At the GGA-PBEsol level, an As dopant on a N site (As_N) (site 4 of 4) in W3Nb4C3N4 (#156) (8.33% As) shows a D(E) averaged from about 0.4 eV below to about 0.4 eV above EF of 0.209 states/eV per atom. According to AM05, N substituting for O in RuO2 (Pa-3) (1 in 32) has a D(E) averaged from about 0.4 eV below to about 0.4 eV above EF of 0.583 states/eV per atom. At the HSE level, an In dopant on a Cd site (In_Cd) (site 1 of 2) in HgCd3Se2Te2 (#38) (16.7% In) shows a calculated widest gap in the density of states around EF of 0.398 eV and a calculated energy gap between occupied and unoccupied states of 0.000 eV. At the SevenNet-0 (machine-learned potential) level, a neutral Al-on-As antisite (Al_As) (next to 6 In) in AlIn2As3 (#164) (24-atom cell, from the pure elements) (remark: doubtful) shows a formation enthalpy of 0.62 eV. According to GGA-PBEsol, BaGa2O4 (Fd-3m) has an orientationally averaged effective hole mass (harmonic average) of 1.837 m₀, a Voigt–Reuss–Hill shear modulus of 19.62 GPa, an E_Hill of 56.14 GPa, an elastic stiffness constant C11 of 141.5 GPa, an elastic stiffness constant C12 of 131.8 GPa and an elastic stiffness constant C44 of 44.68 GPa. At the sX-LDA level, a (010)-oriented surface of Ga2InP2Sb (#8) (4.1 Å film) shows a calculated Eg of 2.00 eV. According to r²SCAN, an I dopant on a Se site (I_Se) in Hg2Cd2S3Se (#6) (1 in 4) has a unit-cell edge length a of 6.024 Å, a lattice parameter b of 4.252 Å, a lattice parameter c of 8.505 Å, a mean distance between the dopant and its 4 nearest neighbours of 3.071 Å and a relative variation of the volume per atom of 2.672 %. At the r²SCAN level, a Zn dopant on a Sn site (Zn_Sn) in SnIn2Ba5 (#69) (1 in 4) shows a D(E) averaged from about 0.4 eV below to about 0.4 eV above EF of 1.000 states/eV per atom.